{"formula": "tetragonal magnesium silver fluoride MgAg2F8", "sg": "I422, #97", "xc": "PBEsol", "lowest photon energy hν with α ≥ 10 μm⁻¹ [eV]": 1.938, "power reflection coefficient at 589 nm [%]": 17.44, "RI at 589 nm": 2.255, "imaginary refractive index (589 nm)": 0.575, "RI at 193 nm": 1.072, "imaginary refractive index (193 nm)": 0.046}
{"formula": "monoclinic ruthenium tetraoxide", "sg": "C2/c, #15", "case": "+0.75% [100] uniaxial strain", "xc": "HSE06+D3(BJ)", "lowest photon energy hν with α ≥ 10 μm⁻¹ [eV]": 3.680, "power reflection coefficient at 589 nm [%]": 18.12, "RI at 589 nm": 2.482, "imaginary refractive index (589 nm)": 0.000, "RI at 193 nm": 2.812, "imaginary refractive index (193 nm)": 1.345}
{"formula": "Ca2Si3O8", "sg": "C2/m", "case": "-1% biaxial strain in the (001) plane", "xc": "HSE06", "lowest photon energy hν with α ≥ 10 μm⁻¹ [eV]": 8.127, "power reflection coefficient at 589 nm [%]": 6.682, "RI at 589 nm": 1.697, "imaginary refractive index (589 nm)": 0.000, "RI at 193 nm": 1.857, "imaginary refractive index (193 nm)": 0.000}
{"formula": "orthorhombic lead tin hafnium oxide Pb2SnHf3O9", "sg": "Cmmm, #65", "xc": "GW (G₀W₀@r2SCAN)", "lowest photon energy hν with α ≥ 10 μm⁻¹ [eV]": 3.777, "power reflection coefficient at 589 nm [%]": 19.22, "RI at 589 nm": 2.561, "imaginary refractive index (589 nm)": 0.000, "RI at 193 nm": 2.521, "imaginary refractive index (193 nm)": 1.669}
{"formula": "wurtzite-derived zinc silicon nitride", "case": "shear strain of +5.4% between the [100] and [010] directions", "xc": "PBEsol", "lowest photon energy hν with α ≥ 10 μm⁻¹ [eV]": 4.746, "power reflection coefficient at 589 nm [%]": 16.57, "RI at 589 nm": 2.373, "imaginary refractive index (589 nm)": 0.000, "RI at 193 nm": 2.841, "imaginary refractive index (193 nm)": 1.308, "experimental value": "ZnSiN2 (Pna21): refractive index = 2.179 (film, at 676.4 nm, in the basal plane, TE min guided mode, assumed to be n_x)"}
{"formula": "tetragonal thallium zinc fluoride Tl2ZnF4", "sg": "I4/mmm, #139", "xc": "r2SCAN", "lowest photon energy hν with α ≥ 10 μm⁻¹ [eV]": 4.276, "power reflection coefficient at 589 nm [%]": 10.16, "RI at 589 nm": 1.936, "imaginary refractive index (589 nm)": 0.000, "RI at 193 nm": 1.851, "imaginary refractive index (193 nm)": 0.756}
{"formula": "tetragonal Mg2SnSiAs4", "sg": "I-4, #82", "case": "(100) plane strained biaxially by +2%", "xc": "HSE06", "lowest photon energy hν with α ≥ 10 μm⁻¹ [eV]": 2.525, "power reflection coefficient at 589 nm [%]": 30.01, "RI at 589 nm": 3.417, "imaginary refractive index (589 nm)": 0.140, "RI at 193 nm": 1.776, "imaginary refractive index (193 nm)": 2.353}
{"formula": "trigonal Bi2GeN2O2", "sg": "P-3m1, #164", "xc": "HSE06", "lowest photon energy hν with α ≥ 10 μm⁻¹ [eV]": 2.883, "power reflection coefficient at 589 nm [%]": 25.24, "RI at 589 nm": 3.016, "imaginary refractive index (589 nm)": 0.087, "RI at 193 nm": 1.968, "imaginary refractive index (193 nm)": 1.846}
{"formula": "orthorhombic Cd5ZnSTe5", "sg": "Pmm2, #25", "xc": "M05", "lowest photon energy hν with α ≥ 10 μm⁻¹ [eV]": 3.542, "power reflection coefficient at 589 nm [%]": 19.81, "RI at 589 nm": 2.604, "imaginary refractive index (589 nm)": 0.000, "RI at 193 nm": 2.436, "imaginary refractive index (193 nm)": 2.540}
{"formula": "Sr2Ca2Bi2Se", "sg": "I4/mmm", "xc": "HSE06", "lowest photon energy hν with α ≥ 10 μm⁻¹ [eV]": 1.607, "power reflection coefficient at 589 nm [%]": 36.99, "RI at 589 nm": 3.762, "imaginary refractive index (589 nm)": 1.098, "RI at 193 nm": 0.921, "imaginary refractive index (193 nm)": 1.418}
{"formula": "monoclinic Ru2As3Bi", "sg": "Pm, #6", "xc": "HSE06", "lowest photon energy hν with α ≥ 10 μm⁻¹ [eV]": 1.295, "power reflection coefficient at 589 nm [%]": 46.14, "RI at 589 nm": 4.750, "imaginary refractive index (589 nm)": 1.488, "RI at 193 nm": 1.394, "imaginary refractive index (193 nm)": 2.990}
{"formula": "orthorhombic CsMg3ZnPAs2", "sg": "Pmm2, #25", "case": "(010) plane strained biaxially by -1%", "xc": "r2SCAN", "lowest photon energy hν with α ≥ 10 μm⁻¹ [eV]": 2.723, "power reflection coefficient at 589 nm [%]": 27.25, "RI at 589 nm": 3.178, "imaginary refractive index (589 nm)": 0.136, "RI at 193 nm": 1.197, "imaginary refractive index (193 nm)": 2.116}
{"formula": "orthorhombic Pb3HgSe2Te2", "sg": "Amm2, #38", "xc": "sX-LDA", "lowest photon energy hν with α ≥ 10 μm⁻¹ [eV]": 1.446, "power reflection coefficient at 589 nm [%]": 50.76, "RI at 589 nm": 4.864, "imaginary refractive index (589 nm)": 2.264, "RI at 193 nm": 1.284, "imaginary refractive index (193 nm)": 1.559}
{"formula": "cubic lithium orthoarsenate", "sg": "P-43n, #218", "xc": "HSE06", "lowest photon energy hν with α ≥ 10 μm⁻¹ [eV]": 6.877, "power reflection coefficient at 589 nm [%]": 5.955, "RI at 589 nm": 1.646, "imaginary refractive index (589 nm)": 0.000, "RI at 193 nm": 1.938, "imaginary refractive index (193 nm)": 0.002}
{"formula": "rhombohedral zinc chromium oxide Zn3CrO6", "sg": "R3, #146", "xc": "HSE06", "lowest photon energy hν with α ≥ 10 μm⁻¹ [eV]": 2.073, "power reflection coefficient at 589 nm [%]": 30.40, "RI at 589 nm": 3.371, "imaginary refractive index (589 nm)": 0.516, "RI at 193 nm": 1.781, "imaginary refractive index (193 nm)": 1.625}
{"formula": "CuAu-type copper indium disulfide", "case": "+1.6% biaxial (001) strain at constant perpendicular cell length", "xc": "rMS-RPBEl", "lowest photon energy hν with α ≥ 10 μm⁻¹ [eV]": 1.572, "power reflection coefficient at 589 nm [%]": 23.94, "RI at 589 nm": 2.688, "imaginary refractive index (589 nm)": 0.732, "RI at 193 nm": 1.915, "imaginary refractive index (193 nm)": 1.495, "experimental value": "unstrained CuInS2 (chalcopyrite, I-42d): refractive index = 2.6"}